Calculated properties

Q: What does G0W0 with the Bethe-Salpeter equation (from r2SCAN) give for monoclinic C12H8N4S2 (P2_1/c)?
A: The energy of the lowest direct exciton by G0W0 and the Bethe-Salpeter equation is 1.52 eV, the calculated binding energy of the exciton that the optical gap counts is 0.41 eV and the binding energy of the lowest singlet exciton on G0W0's levels is 0.41 eV.

Task: estimate the G0W0 with the Bethe-Salpeter equation (from r2SCAN) result for β-TeO2 (Pbca).
Answer: energy of the lowest direct exciton by G0W0 and the Bethe-Salpeter equation 3.61 eV

Task: estimate the G0W0 with the Bethe-Salpeter equation (from r2SCAN) result for ilmenite-type CaSnO3.
Answer: energy of the lowest direct exciton by G0W0 and the Bethe-Salpeter equation 5.33 eV and calculated binding energy of the exciton that the optical gap counts 0.50 eV

Q: What does G0W0 with the Bethe-Salpeter equation (from r2SCAN) give for Be2AlPN4 (Pmn21)?
A: The energy of the lowest direct exciton by G0W0 and the Bethe-Salpeter equation is 7.16 eV and the calculated binding energy of the exciton that the optical gap counts is 0.34 eV.

Task: estimate the G0W0 with the Bethe-Salpeter equation (from r2SCAN) result for monoclinic Ag2TeO3 (P2_1/c).
Answer: energy of the lowest direct exciton by G0W0 and the Bethe-Salpeter equation 3.17 eV and calculated binding energy of the exciton that the optical gap counts 0.38 eV

Q: What does G0W0 with the Wannier-Mott model (from r2SCAN) give for monoclinic W2O5I2 (C2/c) (remark: with the binding by the Wannier-Mott model)?
A: The energy of the lowest direct exciton by G0W0 and the Bethe-Salpeter equation is 1.01 eV.

Q: What does G0W0 with the Bethe-Salpeter equation (from r2SCAN) give for triclinic Na4CaCd3Zr2O10 (P-1)?
A: The energy of the lowest direct exciton by G0W0 and the Bethe-Salpeter equation is 4.36 eV.

Q: What does G0W0 with the Bethe-Salpeter equation (from r2SCAN) give for triclinic C26H22O2N6S16 (P-1)?
A: The energy of the lowest direct exciton by G0W0 and the Bethe-Salpeter equation is 1.87 eV, the calculated binding energy of the exciton that the optical gap counts is 0.63 eV and the binding energy of the lowest singlet exciton on G0W0's levels is 0.63 eV.